PET-OMat-S (machine-learned potential) predicts that K6NbSbSe8 (R3, #146) has a shear sound speed (polycrystalline) of 1.497 km s⁻¹ and a Debye temperature from elastic constants of 153.2 K. PET-OMat-S+D3(BJ) (machine-learned potential) predicts that Cd2AlGa3Se8 (C2, #5) has a shear sound speed (polycrystalline) of 2.002 km s⁻¹ and a Debye temperature from elastic constants of 225.5 K.